Simulation summary

PET-OMat-S (machine-learned potential) gives neutral antisite Ca on the Ba sublattice in BaCa₃Pd (Pm3̄m) (supercell size: 35 atoms, reference: pure elements) an energy of formation of 0.1 eV.